Computed values

- (433) W surface [Im-3m], non-reconstructed, misoriented from the (211) plane: RPBE on rescaled PBEsol geometries (remark: not checked against measurements) surface energy σ 3.41 J/m²; vs expt.: W (Im-3m): mean surface energy 2.9 J/m² (crystal-vapour)
- polar o-phase (Pca21) HfO2 (010) film with 6 layers of metal ions and vacuum on both sides, polarization along c, NH3 adsorbed on both sides, 2 per side per 26 Å² surface cell: one-shot HSE06 on r²SCAN+rVV10 orbitals and geometries (remark: not checked against measurements) surface energy σ (mean of both faces, relative to the crystal and free NH3 at 0 K) 0.62 J/m², relative energy ΔE taking the bulk m-phase (P21/c) and isolated NH3 at 0 K as zero 241.3 meV per cation
- free-standing rutile (P42/mnm) GeO2(110) slab with 4 cation layers, 2×1 lateral cell, per face 1 × 3 O taken out and 1 × 2 N put in their place, per 36 Å² cell: PBEsol on r²SCAN+rVV10 geometries (remark: not checked against measurements) surface energy σ (mean of both faces, relative to the crystal and free NH3 and H2O at 0 K) 2.31 J/m², formation energy relative to bulk rutile (P42/mnm) phase and gas-phase NH3 and H2O at 0 K 645.7 meV per cation, formation energy from the clean slab per 2 N substituted for 3 O (NH3 consumed, H2O released, negative if exothermic) 2.932 eV, abs(E_vac(top face) − E_vac(bottom face)) 0.01 eV
- substrate-free Hf0.5Zr0.5O2 film 6 cation layers thick, cut parallel to the (001) plane of the antipolar Pbca crystal, indexed using lattice parameters 10.0, 5.2 and 5.1 Å, Hf planes alternating with Zr planes, 2 O-to-NH exchange(s) per 53 Å² on each of the two surfaces: r²SCAN+rVV10 (remark: not checked against measurements) surface energy σ (mean of both faces, relative to the crystal and free NH3 and H2O at 0 K) 2.82 J/m², ΔE vs. bulk m-phase (P21/c) and free NH3 and H2O at 0 K 791.3 meV per cation, E(parent bulk) − E(monoclinic P21/c bulk) 22.0 meV per cation
- (111) Ni surface [Fm-3m], reconstruction not included: r²SCAN+rVV10 on rescaled PBEsol geometries (remark: not checked against measurements) surface energy σ 2.43 J/m²; vs expt.: Ni (Fm-3m): mean surface energy 1.9 J/m²
- substrate-free ZrO2 film 5 cation layers thick, cut parallel to the (211) plane of the antipolar Pbca crystal, indexed with a = 10.1 Å, b = 5.3 Å, c = 5.1 Å, clean slab biaxially strained by -3%: r²SCAN on r²SCAN+rVV10 geometries (remark: not checked against measurements) surface energy σ (mean of both faces, relative to the equally strained crystal) 1.05 J/m², formation energy from unstrained monoclinic (P21/c) bulk 415.7 meV per cation, bulk energy change from the unstrained monoclinic (P21/c) phase to the parent crystal at the slab's strain 134.2 meV per cation, abs(E_vac(top face) − E_vac(bottom face)) 0.00 eV
- a free-standing (010) film of 10 cation layers cut from θ (C2/m) Al2O3, indexed on a 11.8 × 2.9 × 5.6 Å cell, with 6 H2O taken up on each face per 64 Å² cell: PBEsol on r²SCAN+rVV10 geometries (remark: the same calculation in r2SCAN+rVV10 missed its lab check) surface energy σ (mean of both faces, relative to the crystal and free H2O at 0 K) -0.41 J/m², total-energy change on adsorption per H2O added to the pristine slab (negative if stabilizing) -1.451 eV
- free-standing 6-cation-layer film of BCT-AlN (P42/mnm) with (100) faces, Miller indices referred to a 5.3 × 5.3 × 3.1 Å cell, 2×1 surface cell, 2 H2O adsorbed per 33 Å² cell on each surface: one-shot HSE06 on r²SCAN+rVV10 orbitals and geometries (remark: the same calculation in r2SCAN+rVV10 missed its lab check) surface energy σ (mean of both faces, relative to the crystal and free H2O at 0 K) -0.85 J/m², total-energy change on adsorption per H2O added to the pristine slab (negative if stabilizing) -2.573 eV
- Ir [Fm-3m], (7 7 -1) surface, non-reconstructed, misoriented from the (110) plane: RPBE on rescaled PBEsol geometries (remark: not checked against measurements) surface energy σ 2.55 J/m²
- (153) TiN surface [Fm-3m], bulk-terminated steps on Ti-terminated (111) terraces, most stable edge termination in PBEsol at chemical potentials midway between the elemental limits, lowest-coordinated atom Ti (CN = 3), N excess of 1 per step period versus bulk plus terraces: r²SCAN+rVV10 on rescaled PBEsol geometries (remark: not checked against measurements; run without spin, though a magnetic state lies lower) surface energy σ (chemical potentials midway between the pure elements' limits) 3.25 J/m²
- a free-standing (11-20) film of 12 cation layers cut from hexagonal (P-3m1) La2O3, indexed on a 3.9 × 3.9 × 6.1 Å cell, bare: PBEsol on r²SCAN+rVV10 geometries (remark: not checked against measurements) surface energy σ (mean of both faces) 1.07 J/m², ΔE with bulk hexagonal (P-3m1) as reference 230.2 meV per cation, abs(E_vac(top face) − E_vac(bottom face)) 0.00 eV
- a free-standing (110) film of 4 cation layers cut from rutile (P42/mnm) SnO2, 2×1 cell, with 2 × (O added as a peroxide) on each face per 43 Å² cell: r²SCAN on r²SCAN+rVV10 geometries (remark: not checked against measurements) surface energy σ (mean of both faces, relative to the crystal and free O2 at 0 K) 1.94 J/m², excess energy over bulk rutile (space group P42/mnm) and isolated O2 at 0 K 651.0 meV per cation, reaction energy per O added to the bare film as a peroxide from O2 (negative if favourable) 0.855 eV, abs(E_vac(top face) − E_vac(bottom face)) 0.00 eV